DFT results

Within WC, Ti2CoPtNi2Zn2 (C222, #21) (remark: doubtful: it includes the strain energy of another functional's geometry) is found to have a TiPtNiZn–TiCoNiZn mixing energy (I-4m2 endmembers as reference) of 13.29 meV atom⁻¹.